Q: What does RPBE give for the (100) surface of rock-salt TaC (Fm-3m) (remark: on (100), O next to Ta, H to C)?
A: The RPBE dissociative adsorption energy of H2O (adjacent fragments) is -0.11 eV.